{"formula": "Ti3NbSi4", "sg": "Pmm2", "xc": "GGA-PBEsol", "θD^el [K]": 573.4}
{"formula": "BiHgNaBr3Cl3", "sg": "P1", "xc": "GGA-PBEsol", "θD^el [K]": 106.4}
{"formula": "ZnSiPAs", "sg": "Cc", "xc": "GGA-PBEsol", "θD^el [K]": 422.1}
{"formula": "WRu3AlGa", "sg": "I4/mmm", "xc": "PET-MAD-S 1.6 (machine-learned potential)", "θD^el [K]": 399.1}